DFT results

Calculations on HgGa2S2 (R-3m) with r²SCAN+rVV10 yield an interlayer slip barrier per unit area of 1.31 meV/Å² and a sliding energy barrier (higher value if there are two interlayer gaps) of 1.31 meV/Å².